DFT results

We ran B2GP-PLYP-D3(BJ)//ωB97X-D3(BJ) on the gas-phase dissociative ionization e⁻ + PdMe → Pd + CH3⁺ + 2 e⁻ (remark: not checked against measurements) and found that its thermochemical threshold energy at 0 K is 11.56 eV.

When a C atom (in C12H11Mo; bonded to H, 2 C and Mo, and to Mo of the surface; C-C 1.43 to 1.47 Å, C-Mo 2.47 Å, C-surface Mo 2.70 Å) of reacted Mo(C6H6)2 (split into C12H11Mo (on Mo) and H (on Mo)) on clean Mo(110) surface (coverage 0.89 × 10¹⁴ cm⁻²) is calculated with RPBE ΔSCF on r2SCAN+rVV10 geometries (remark: not checked against measurements; other products may be lower), the core-level C 1s binding-energy shift (relative to C bonded to H, 2 C and Mo in gaseous Mo(C6H6)2, after adding the adsorbate-free surface's work function) is -1.18 eV.

When an N atom (in C2H7N, which has no bond to the surface; bonded to H and 2 C; donating an H bond to O) of reacted Zr(NMe2)4 (split into C6H18N3Zr (on Hf and O) and C2H7N (with H from the slab, with no bond to the surface)) on OH-terminated m-HfO2(-111) (terminal OH: 2.3 nm⁻², bridging OH: 2.3 nm⁻²) (coverage 0.76 × 10¹⁴ cm⁻²) is calculated with r2SCAN+rVV10 (remark: other products may be lower), the bond length N-H is 1.02 Å, the shortest bond length N-C is 1.44 Å, the longest bond length N-C is 1.45 Å, the hydrogen-bond length from H to its acceptor (donated to O) is 2.02 Å and the height above the adsorbate-free surface's top heavy atom is 1.9 Å.

We ran r2SCAN+rVV10 on rescaled r2SCAN geometries on one O atom captured by the N monovacancy in dititanium nitride (space group P42/mnm) (O coordinated by 6 Ti, vacancy formation energy included, O referenced to O2 gas and removed N to elemental N) (remark: not checked against measurements) and found that its solution energy (without zero-point energy) is -1.48 eV and its solution energy (with zero-point energy from r2SCAN) is -1.44 eV.

When the (10-14) twin boundary in WC-type MoP is calculated with DFT-r2SCAN (remark: not checked against measurements; a lower structure may exist), the work of separation is 3.43 J/m².

When the bimolecular gas-phase exchange ScCl3 + SiH2Cl2 → ScHCl2 + SiHCl3 is calculated with ωB97M-V//ωB97X-D3(BJ), the Eckart tunneling factor at the highest transition state (100 °C) is 1, the Eckart tunneling factor at the highest transition state (200 °C) is 1, the Eckart tunneling factor at the highest transition state (300 °C) is 1 and the Eckart tunneling factor at the highest transition state (400 °C) is 1.

We ran DFT-r2SCAN on a Ga atom (bonded to 4 O; 3.43 Å from the defect) at an O vacancy (charge +2; the missing O was bonded to 3 Ga; nearest metals Ga at 2.2 Å, Ga at 2.4 Å, Ga at 2.7 Å, Ga at 3.4 Å and Ga at 3.5 Å) in glassy Ga2O3 (remark: not checked against measurements; a learned potential made the glass; without the cell's charged background, about 0.2 eV higher per unit of positive charge; with the core hole its sign may differ) and found that its initial-state Ga 1s binding-energy shift (relative to its element's mean in the defect-free film) is 0.07 eV and its initial-state Ga 1s binding-energy shift (relative to the same atom without the defect) is 0.13 eV.

We ran HISS + transition-state theory with r2SCAN prefactors on two H at a single O vacancy site in InGaZnO4 in the amorphous phase (site mean) (remark: a learned potential made the glass; not checked against measurements) and found that its log10 of the lowest-barrier hop's rate per second (charge 0, H moves among the metals, at 100 °C) is 2.1, its log10 of the lowest-barrier hop's rate per second (charge 0, H moves among the metals, at 250 °C) is 5.2 and its log10 of the lowest-barrier hop's rate per second (charge 0, H moves among the metals, at 400 °C) is 7.0.

We ran r2SCAN+rVV10//rev-vdW-DF2 on the reaction Ti(CH2)(CH3)Cp2* → Ti(CH3)Cp2* + CH2* on Si-terminated C54-TiSi2(111) (remark: this method puts whole depositions too far uphill) and found that its reaction energy (each species adsorbed separately) is 0.11 eV.

When a C atom (bonded to 3 H and C; one of 6 alike) of intact adsorbed SiH2(NHtBu)2 on bare (0001) surface of α-Al2O3 (coverage 0.73 × 10¹⁴ cm⁻²) is calculated with PBEsol ΔSCF on r2SCAN+rVV10 geometries (remark: its lab check passed, but had no case like this; partly dissociated, with a bond stretched by over 18%; a bond of the surface opens), the core-level C 1s binding energy (from the vacuum level of the adsorbate-free surface, calibrated to one measured line) is 289.73 eV.

We ran ωB97M-V//ωB97X-D3(BJ) on the gas-phase dissociation GeMeF2⁻ → GeF2 + CH3⁻ (remark: not checked against measurements) and found that its dissociation energy at 0 K is 3.41 eV.

When triethylaluminium adsorbed on a full inhibitor layer of (dimethylamino)trimethylsilane (bound by SiMe3(NMe2) → SiC5H14N* + ½ H2; 2.0 per nm²) on clean W(110) surface (supercell area of 1.48 nm²) is calculated with r2SCAN+rVV10 (remark: not checked against measurements), the molecular adsorption energy (negative if bound) is -0.67 eV.

When the reaction RuCp2* + H* → Ru(Cp)* + CpH* on Ru/Si-terminated CsCl-type RuSi(110) is calculated with optB88-vdW//rev-vdW-DF2 (remark: the same calculation in rev-vdW-DF2 missed its lab check; the path may rise further; only an estimate, as no saddle converged), the activation barrier from the separately adsorbed reactants is 0.08 eV.

We ran r2SCAN+rVV10//rev-vdW-DF2 on the reaction SiCl3CH2CHCH2* → SiCl2CH2CHCH2* + Cl* on Si-terminated NiSi2(111) (remark: the same calculation in rev-vdW-DF2 missed its lab check) and found that its activation barrier from the adsorbed reactant is 1.08 eV and its energy of the transition state relative to the gas-phase reactant is -0.24 eV.

We ran harmonic transition-state theory on rev-vdW-DF2 on the reaction MoF6* + H* → MoF5* + HF* on Si-terminated tetragonal MoSi2(112) precovered with 7.3 H per nm² (1.24 nm² cell) (remark: this method missed its lab check on clean surfaces' barriers; the surface itself rearranges; the layer rearranges into a higher form than its reference, and a lower one may exist; a ligand has nearly left the adsorbed molecule; a lower path, on which other bonds change too, may exist; may be too fast, as any rise to the separated fragments isn't counted) and found that its log10 of the forward rate constant in s⁻¹ (200 °C, per site at unit coverages) is -9.6, its log10 of the forward rate constant in s⁻¹ (300 °C, per site at unit coverages) is -5.5 and its log10 of the forward rate constant in s⁻¹ (400 °C, per site at unit coverages) is -2.6.

When anatase TiO2 with 2 Bi for Ti and 1 O vacancy in 8 formula units (lowest arrangement found, stress-free, space group P-1) is calculated with r2SCAN+rVV10 (remark: not checked against measurements; the anatase cell is probably only metastable), the shortest lattice constant is 3.739 Å, the middle lattice constant is 3.880 Å, the longest lattice constant is 10.418 Å, the volume per formula unit is 37.65 Å³ and the largest displacement from an ideal site is 1.24 Å.

When an N atom (in N2O; bonded to N, and to C of the surface) of reacted N2O (turned into CH3N2O (with CH3 from the slab, on Si)) on CH3-capped (101) facet of SiO2 in the α-cristobalite phase with 4.9 Si–CH3 bonds per nm² (coverage 0.61 × 10¹⁴ cm⁻²) is calculated with r2SCAN ΔSCF on r2SCAN+rVV10 geometries (remark: its lab check passed, but had no case like this; other products may be lower; less sure, as electrons probably drifted into a level that the hole pulls down), the core-level N 1s binding energy (from the vacuum level of the adsorbate-free surface, calibrated to one measured line) is 405.70 eV.

When Ti(NH2)Br2* → TiBr2* + NH2* on N/Ti-terminated TiN(100) is calculated with harmonic transition-state theory on rev-vdW-DF2 (remark: this method missed its lab check on barriers), the log10 of the forward rate constant in s⁻¹ (200 °C) is -1.8, the log10 of the forward rate constant in s⁻¹ (300 °C) is 0.7, the log10 of the forward rate constant in s⁻¹ (400 °C) is 2.5 and the log10 of the backward rate constant in s⁻¹ (300 °C, per site at unit coverages) is 10.5.

When one F atom replacing one O atom in amorphous In-Ga-Zn oxide (In:Ga:Zn atomic ratio 1:4:1) (O site originally coordinated by two Ga at 1.81 and 1.87 Å and one Zn at 1.94 Å) is calculated with HSE06 (relaxed in HSE06) (remark: a learned potential made the glass; not checked against measurements; one site in one model), the reaction energy of filling the O vacancy (negative if favourable) (from ½F2, charge 0 when empty and +1 when filled, Fermi level at the conduction band minimum) is -3.75 eV and the reaction energy of filling the O vacancy (negative if favourable) (from ½F2, charge +2 when empty and +1 when filled, Fermi level at the conduction band minimum) is -4.39 eV.

When a lone Cu adatom on the Sn-alloyed Ru(0001) surface, with Sn in 25% of top-layer sites is calculated with RPBE (remark: the same calculation in r2SCAN+rVV10 missed its lab check on metal adatoms; the added element's arrangement is assumed), the adsorption energy from the free atom (negative if bound) is -2.570 eV.

When the gas-phase reaction SiCl(CH3)3 → SiCl(CH2)(CH3)2 + H is calculated with a collision-limit estimate on ωB97M(2)//PBE0-D3(BJ) with Lindemann falloff (remark: not checked against measurements), the log10 of an upper bound on the rate constant in s⁻¹ (300 °C, in 100 Pa of N2) is -21.5.

When a P atom occupying an As lattice site (P_As) in cubic boron arsenide (using elemental reference phases for the atomic chemical potentials) is calculated with rev-vdW-DF2 with HSE06 band edges (remark: not checked against measurements), the formation energy with Fermi level in mid gap is -0.73 eV and the most stable charge with Fermi level in mid gap is 0.00 e.

When an Ir atom occupying a Sn lattice site (Ir_Sn) in tetragonal rutile stannic oxide is calculated with DD-RSH-CAM, the emission width at 300 K (hole capture at charge 0) is 0.59 eV.

When the aqueous conversion of [Zr(C2H3O2)2(OH)2(H2O)] (distorted pentagonal bipyramidal, singlet, ligand bound by 4 carboxyl O) to [Zr(C2H3O2)2(OH)2(H2O)3] (pentagonal bipyramidal, singlet, ligand bound by 2 carboxyl O) (balanced by liquid water; ligand, in any protonation state: acetate) is calculated with PBE0-D3(BJ)/SMD//B3LYP-D4 with no outer waters (remark: not checked against measurements), the standard Gibbs energy change at 25 °C is 23.2 kJ/mol.

When a random substitutional bcc Mo0.75Nb0.25 alloy at the midpoint of the (110) GSFE curve for slip vector 1/2[1-11] (local composition same as the bulk alloy (unsegregated)) is calculated with PBEsol on r2SCAN geometries (remark: not checked against measurements), the generalized stacking fault energy is 1548 mJ/m².

We ran r2SCAN+rVV10 on polar orthorhombic (Pca21) Hf0.5Zr0.5O2 with Ca on 3.12% of the cation sites and compensating vacancies on 1.56% of the O sites (stress-free, one quasi-random Zr16Hf15CaO63 cell, uniform polarization reversal with oxygen crossing the cation planes, through Pbcm) (remark: not checked against measurements) and found that its switching barrier is 149.7 meV per formula unit, its energy of the reversed state relative to the start, with the dopants left in place is 0.8 meV per formula unit and its spontaneous polarization (half the charge switched along c) is 66.1 μC/cm².

We ran ωB97M(2)//PBE0-D3(BJ) on the gas-phase reaction Ti(SiMe3)(OMe)3 → Ti(OMe)3 + SiMe3 (remark: not checked against measurements) and found that its bond dissociation enthalpy at 298 K is 202.7 kJ/mol.

When CH3CH2CH* → CH3CH2C* + H* on the Mo/N-terminated β-Mo2N(001) surface is calculated with rev-vdW-DF2 (remark: this method missed its lab check), the activation barrier from the adsorbed reactant is 0.03 eV.

We ran LC-ωPBE-D3(BJ)/SMD//B3LYP-D4 on the aqueous oxidation of the Si-Ge bond of SiH2(OH)-GeH3 (a cluster model of SiGe) by H2O2 (3 further explicit waters, etchant at 1 mol/L, multistep oxidation) (remark: this method missed its lab check; the change with temperature is unreliable; ωB97M-V's barriers for Ge and SiGe are far above those from measured etch rates) and found that its log10 of the Eyring rate per bond in s⁻¹ (80 °C, 1 mol/L of etchant) is -4.6.

When a vacancy of C next to a vacancy of Si in 3C-SiC (space group F-43m) (3C polytype, charge 0, spin 1, about C3v symmetry, nucleus: C with 4 Si at 1.88 to 1.91 Å, 2.98 Å from the atom with the most spin, mean of 3 alike) is calculated with DFT-HSE06, the isotropic ¹³C hyperfine coupling a is 5.29 MHz, the axial ¹³C hyperfine coupling b (A∥ = a + 2b) is 1.39 MHz, the net spin on the atom (in its Voronoi cell) is 0.024 electrons, the net s spin on the atom (in its PAW sphere) is 0.002 electrons and the net p spin on the atom (in its PAW sphere) is 0.013 electrons.

We ran LAK on r2SCAN geometries on an O atom (bonded to 1 In, 1 Ga and 1 Zn; 3.32 Å from the defect) at interstitial H (charge -1; as H on metal; nearest metals Ga at 1.6 Å, Zn at 2.6 Å, Zn at 2.9 Å, Zn at 3.0 Å and Zn at 3.0 Å) in amorphous oxide with a metal composition of In:Ga:Zn = 1:1:4 (remark: such values missed their lab check; a learned potential made the glass; usually not the lowest form at this charge) and found that its quadrupole coupling C_Q of ¹⁷O is 4.90 MHz.

When the first transition state in the aqueous cleavage of the Al-O bond of [Al(OH)3-OSi(OH)3]⁻ (a cluster model of a silicate of Al) by HF2⁻ (3 further explicit waters, etchant at 1 mol/L, a path on which the metal first binds the new group; at this point: Al-F forms) is calculated with ωB97M-V/SMD//B3LYP-D4 (remark: continuum solvation is poor at so high a charge), the Al-O Wiberg bond order (bond to the leaving group) is 0.56, the intrinsic atomic orbital charge on the central Al is 1.49 e, the intrinsic atomic orbital charge on the leaving O is -1.07 e and the Al-F Wiberg bond order (forming bond) is 0.18.